Simulation summary

## Al$_3$VHf$_2$ (R-3m)
r²SCAN results
density: 7.82 g/cm³
energy above competing phases: -39 meV/atom
cohesive energy: 5.21 eV/atom
states at Fermi level: 0.25 per eV per atom

## Cu$_3$La$_3$Sb$_4$ (I-43d)
r²SCAN results
calculated band gap: 0.42 eV

## ordered Ba$_{0.5}$Sr$_{0.5}$O (R-3m), interstitial He atom
r²SCAN results
binding energy of one added He atom: -1.00 eV
volume that one added He atom takes up: 5.7 Å³
change of the cell's net moment with one He atom added: 0.00 μB

## MnBi$_2$Se$_4$ (R-3m)
HSE results
calculated band gap: 1.12 eV